PET-OMat-S (machine-learned potential) gives a nanosheet of Sn2SeS3 a mean in-plane Young's modulus of the sheet of 60.02 N/m.
PET-OMAD-S+D3(BJ) (machine-learned potential) predicts that a sheet of Ga6Te3SeS2 has a mean in-plane Young's modulus of the sheet of 62.76 N/m.
DFT (PBEsol) gives a nanosheet of AlGa3TeSeS2 a mean in-plane Young's modulus of the sheet of 70.47 N/m and an energy of mixing from Ga4TeSeS2 and Al4TeSeS2 as such sheets of -25.18 meV/atom.
DFT (PBEsol) gives a sheet of Al6TeSe3S2 a mean in-plane Young's modulus of the sheet of 71.09 N/m.
PET-MAD-S 1.6 (machine-learned potential) predicts that a nanosheet of molybdenum selenide (MoSe2) has a mean in-plane Young's modulus of the sheet of 98.59 N/m.
PET-OMat-S (machine-learned potential) predicts that a nanosheet of SnGe3C4 has a mean in-plane Young's modulus of the sheet of 128.7 N/m.
PET-OMat-S (machine-learned potential) gives a sheet of Sn3GeC4 a mean in-plane Young's modulus of the sheet of 103.3 N/m.
PET-MAD-S 1.6 (machine-learned potential) predicts that a nanosheet of InGaTeSe has a mean in-plane Young's modulus of the sheet of 52.27 N/m and an energy of mixing from InGaSe2 and InGaTe2 as such sheets of 9.688 meV/atom.
DFT-LDA predicts that a sheet of Sn4SeS7 has a mean in-plane Young's modulus of the sheet of 71.30 N/m.
PET-OMat-S+D3(BJ) (machine-learned potential) predicts that a nanosheet of indium gallium aluminum telluride (In2GaAl3Te6) has a mean in-plane Young's modulus of the sheet of 49.35 N/m.
MACE-MPA-0+D3(BJ) (machine-learned potential) gives a sheet of BP a mean in-plane Young's modulus of the sheet of 104.0 N/m.
SevenNet-0 (machine-learned potential) gives a nanosheet of SnGeC2 a mean in-plane Young's modulus of the sheet of 80.78 N/m.
DFT (PBEsol) predicts that a nanosheet of Al4TeSeS2 has a mean in-plane Young's modulus of the sheet of 70.05 N/m.
SevenNet-0 (machine-learned potential) gives a sheet of VCrO2Cl2 a mean in-plane Young's modulus of the sheet of 69.04 N/m and an energy of mixing from CrOCl and VOCl as such sheets of 17.44 meV/atom.
DFT (r2SCAN) predicts that a sheet of Al2TeSe has a mean in-plane Young's modulus of the sheet of 68.19 N/m.
PET-MAD-S 1.6 (machine-learned potential) gives a nanosheet of Mo3Se2S4 a mean in-plane Young's modulus of the sheet of 114.6 N/m.
DFT (r2SCAN) predicts that a nanosheet of AlGaSeS has a mean in-plane Young's modulus of the sheet of 80.65 N/m.
SevenNet-l3i5 (machine-learned potential) gives a nanosheet of vanadium chloride (VCl3) a mean in-plane Young's modulus of the sheet of 20.39 N/m.
PET-MAD-S 1.6 (machine-learned potential) predicts that a sheet of InGaSe2 has a mean in-plane Young's modulus of the sheet of 59.67 N/m.
PET-OMat-S (machine-learned potential) gives a sheet of WMoSe4 a mean in-plane Young's modulus of the sheet of 96.98 N/m.
DFT (PBEsol) predicts that a sheet of Ga6TeSe5 has a mean in-plane Young's modulus of the sheet of 68.42 N/m.
DFT (r2SCAN) predicts that a nanosheet of tungsten selenide (WSe2) has a mean in-plane Young's modulus of the sheet of 124.1 N/m.
DFT (PBEsol) gives a nanosheet of In2Ga2TeSe3 a mean in-plane Young's modulus of the sheet of 56.23 N/m and an energy of mixing from InGaSe2 and InGaTe2 as such sheets of -2.247 meV/atom.
DFT-LDA predicts that a sheet of B3PN2 has a mean in-plane Young's modulus of the sheet of 213.1 N/m.
DFT (PBEsol) predicts that a nanosheet of lead tin sulfide (PbSnS2) has a mean in-plane Young's modulus of the sheet of 52.56 N/m.
PET-OMat-S (machine-learned potential) predicts that a nanosheet of titanium sulfide (TiS3) has a mean in-plane Young's modulus of the sheet of 88.14 N/m.
MACE-MPA-0 (machine-learned potential) gives a nanosheet of iron chloride (FeCl3) (remark: not the ground state) a mean in-plane Young's modulus of the sheet of 5.88 N/m.
DFT (PBEsol) gives a nanosheet of MoSeTe a mean in-plane Young's modulus of the sheet of 100.5 N/m.
DFT-LDA predicts that a sheet of Sn2Se3S has a mean in-plane Young's modulus of the sheet of 65.16 N/m.
DFT (PBEsol) predicts that a nanosheet of Al3BN4 has a mean in-plane Young's modulus of the sheet of 135.2 N/m.
DFT (PBEsol) gives a sheet of Al3GaTeSeS2 a mean in-plane Young's modulus of the sheet of 70.63 N/m and an energy of mixing from Ga4TeSeS2 and Al4TeSeS2 as such sheets of -26.48 meV/atom.
DFT (PBEsol) gives a nanosheet of Mo2SeSTe2 a mean in-plane Young's modulus of the sheet of 105.1 N/m.